Computed values

With r²SCAN, we obtain for CuNaAs [P63/mmc] a ΔE_f of -0.30 eV atom⁻¹.
With r²SCAN, we obtain for Na3F2Cl [Immm] (Imm2-ordered) a calculated E_g of 5.56 eV.
With LDA, we obtain for SnPbSr2F8 [P4mm] an orientationally averaged effective hole mass (harmonic average) of 3.362 mₑ.
With MACE-MPA-0 (machine-learned potential), we obtain for ZnCdS2 [P-4m2] (-4.5% [100] uniaxial strain, lateral dimensions fixed) a lowest ω_opt(Γ) (< 0 if imaginary) of 62.62 1/cm.